DFT results

crystal & space group & system & method & remark & defect formation enthalpy ΔH$_{f}$ [eV] \\
\hline
BiMnS$_{2}$Cl & Pnma & point defect Bi$_\text{Mn}^{×}$, 40-atom cell, chemical potentials of the pure elements & GGA-PBEsol & not the ground state & 1.31 \\
Ga5As3Sb2 & I-4m2 & neutral Sb vacancy, 30-atom cell, from the pure elements & optB86b-vdW & doubtful: it includes the strain energy of another functional's geometry & 2.30 \\